DFT results

Calculations on F2NbTe (Immm) with r2SCAN+rVV10 yield a magnetic moment of 0.00 μB/atom. With PBEsol, we obtain for Nb3MnC (niobium manganese carbide) (Cmcm) a magnetic moment of 0.00 μB/atom. With r2SCAN, we obtain for SrCdAlF7 (strontium cadmium aluminum fluoride) (C2/c) a magnetic moment of 0.00 μB/atom. With r2SCAN, we obtain for intermetallic Co5Ir2Ga (Cmmm) a magnetic moment of 1.37 μB/atom.